We ran r2SCAN+rVV10 on Ca8As3PI4 (R-3m) and found that its heat of formation is -1.65 eV/atom.
We ran r2SCAN+rVV10 on Tl2U2Se5 (Cmce) and found that its heat of formation is -1.18 eV/atom.
When Ag2Zn9Ga (P4/mmm) is calculated with r2SCAN, the heat of formation is 0.03 eV/atom.
When AgZnScF6 (P-31c) is calculated with r2SCAN, the heat of formation is -2.97 eV/atom.
When Ni2In-type strontium difluoride is calculated with r2SCAN, the heat of formation is -4.10 eV/atom. When SrF2 (Fm-3m) is measured, the formation enthalpy is -1215 kJ/mol, or -4.198 eV/atom (298 K).
When K2GdIrO6 (Fm-3m) is calculated with r2SCAN, the heat of formation is -1.85 eV/atom.
We ran r2SCAN on Ga5Ge (Cmmm) and found that its heat of formation is 0.20 eV/atom.
We ran r2SCAN on CrNiPd14 (Amm2) and found that its heat of formation is -0.02 eV/atom.
We ran r2SCAN on IrAu3Zn4 (P4/mmm) and found that its heat of formation is -0.23 eV/atom.
We ran r2SCAN+rVV10 on GeNb2Se6 (C2/m) and found that its heat of formation is -0.65 eV/atom.
When CoSc6Te5 (C2/m) is calculated with r2SCAN+rVV10, the heat of formation is -1.18 eV/atom.
When Sr6Sb2AsSe (P21/c) is calculated with r2SCAN+rVV10, the heat of formation is -1.38 eV/atom.
When Na5InO4 (Pmmn) is calculated with r2SCAN, the heat of formation is -1.56 eV/atom.
When CH3NH3InI3 (Pm) is calculated with r2SCAN+rVV10, the heat of formation is -0.41 eV/atom.
When Rb3Co2Cl8 (R-3m) is calculated with r2SCAN+U+rVV10, the heat of formation is -1.52 eV/atom.
We ran r2SCAN on TiMnGa2 (P4/mmm) and found that its heat of formation is -0.37 eV/atom.
We ran r2SCAN+rVV10 on C8H8Br2CdN2S2 (P-1) and found that its heat of formation is -0.16 eV/atom.
When Mg30ZnAlO32 (P4/mmm) is calculated with r2SCAN, the heat of formation is -2.89 eV/atom.
When C12H8Br2CoN4 (P-1) is calculated with r2SCAN+rVV10, the heat of formation is 0.01 eV/atom.
We ran r2SCAN+rVV10 on (NH4)2C4N12 (C2/m) and found that its heat of formation is 0.09 eV/atom.
We ran r2SCAN on La2GeNbN5 (Cmc2_1) and found that its heat of formation is -1.15 eV/atom.
We ran r2SCAN on Ho2Pd2Pb (P4/mbm) and found that its heat of formation is -0.93 eV/atom.
When YPd2Au6 (C2/m) is calculated with r2SCAN, the heat of formation is -0.40 eV/atom.
We ran r2SCAN on YPdIn (Pnma) and found that its heat of formation is -0.87 eV/atom.
When HfZrNi6 (P63/mmc) is calculated with r2SCAN, the heat of formation is -0.47 eV/atom.
We ran r2SCAN on Y3Rh9GeB2 (P-3m1) and found that its heat of formation is -0.72 eV/atom.
We ran r2SCAN on YMgCu4 (F-43m) and found that its heat of formation is -0.22 eV/atom.
We ran r2SCAN on Nb4VMn5 (P4/mmm) and found that its heat of formation is 0.00 eV/atom.
When GdCr4Al8 (I4/mmm) is calculated with r2SCAN, the heat of formation is -0.30 eV/atom.
We ran r2SCAN on ordered Mg0.5Zn0.5Al2 (Cmc2_1) and found that its heat of formation is 0.03 eV/atom.
We ran r2SCAN on Pr3EuAl4O12 (C2) and found that its heat of formation is -3.48 eV/atom.
When C15H14O5 (P-1) is calculated with r2SCAN+rVV10, the heat of formation is -0.27 eV/atom.